{"compound": "Mg2Cd2S2TeSe", "space_group": "Pm, no. 6", "method": "HSE", "E_form [eV atom⁻¹]": -1.03}
{"compound": "MgPb4S5", "space_group": "R-3m", "method": "vdW-DF-cx", "E_form [eV atom⁻¹]": -0.89}
{"compound": "CaLi4P2", "space_group": "Cmmm, no. 65", "method": "DFT-LDA", "remark": "doubtful: it includes the strain energy of another functional's geometry", "E_form [eV atom⁻¹]": -0.65}
{"compound": "Cr5Ge", "space_group": "Cmmm, no. 65", "method": "SevenNet-l3i5 (machine-learned potential)", "E_form [eV atom⁻¹]": -0.02}
{"compound": "RhCoNi2Ag2", "space_group": "Cm, no. 8", "method": "GGA-PBEsol", "E_form [eV atom⁻¹]": 0.23}
{"compound": "Ta3MnFe2", "space_group": "P4/mmm, no. 123", "method": "PET-OMat-S (machine-learned potential)", "E_form [eV atom⁻¹]": -0.20}
{"compound": "Ag2CuAlSe4", "space_group": "I-4, no. 82", "method": "r²SCAN", "E_form [eV atom⁻¹]": -0.39}
{"compound": "Ba2CdSeO6", "space_group": "Fm-3m", "method": "DFT-LDA", "remark": "doubtful: it includes the strain energy of another functional's geometry", "E_form [eV atom⁻¹]": -2.11}
{"compound": "Mo5Cr", "space_group": "C2/m", "method": "rVV10", "remark": "doubtful: it includes the strain energy of another functional's geometry", "E_form [eV atom⁻¹]": 0.06}
{"compound": "Ba6Ni5O15", "space_group": "R32, no. 155", "method": "r²SCAN", "E_form [eV atom⁻¹]": -2.03}
{"compound": "KBaP", "space_group": "F-43m, no. 216", "method": "r²SCAN", "E_form [eV atom⁻¹]": -0.87}
{"compound": "Zr2GeC MAX phase", "space_group": "P63/mmc", "method": "r2SCAN+SOC", "E_form [eV atom⁻¹]": -0.94}
{"compound": "GaInO3", "space_group": "R3m, no. 160", "method": "GGA-PBEsol", "E_form [eV atom⁻¹]": -1.51}
{"compound": "Pt3AuSi6", "space_group": "R-3m", "method": "GGA-PBEsol", "E_form [eV atom⁻¹]": -0.45}
{"compound": "PdPtNiTe6", "space_group": "P312, no. 149", "method": "HSE", "remark": "doubtful: it includes the strain energy of another functional's geometry", "E_form [eV atom⁻¹]": -0.39}
{"compound": "MgLa2SiSe6", "space_group": "R-3, no. 148", "method": "SevenNet-l3i5 (machine-learned potential)", "E_form [eV atom⁻¹]": -1.24}
{"compound": "Sc2Ga2SnO8", "space_group": "C2/m", "method": "GGA-PBEsol", "E_form [eV atom⁻¹]": -2.47}
{"compound": "AuCuS", "space_group": "Cmcm, no. 63", "method": "LAK", "remark": "doubtful: it includes the strain energy of another functional's geometry", "E_form [eV atom⁻¹]": -0.25}
{"compound": "Ba3TiO5", "space_group": "P-43m, no. 215", "method": "OFR2", "E_form [eV atom⁻¹]": -2.97}
{"compound": "rutile NbO2", "space_group": "P42/mnm, no. 136", "method": "GGA-PBEsol", "E_form [eV atom⁻¹]": -2.62, "experiment": "formation enthalpy -797 kJ/mol (rutile type)"}
{"compound": "Pb4SiC3", "space_group": "P-6m2, no. 187", "method": "r²SCAN", "remark": "doubtful: it includes the strain energy of another functional's geometry", "E_form [eV atom⁻¹]": 1.80}
{"compound": "HgTe", "space_group": "P63/mmc, no. 194", "method": "HSE", "remark": "doubtful: it includes the strain energy of another functional's geometry", "E_form [eV atom⁻¹]": -0.11, "experiment": "HgTe (F-43m): formation enthalpy -7.6 kcal/mol (298 K)"}
{"compound": "CrPt6Al", "space_group": "P4/mmm, no. 123", "method": "r²SCAN", "E_form [eV atom⁻¹]": -0.52}
{"compound": "Zr2Cu2GeSiSb2", "space_group": "P-4m2, no. 115", "method": "HSE", "E_form [eV atom⁻¹]": -0.52}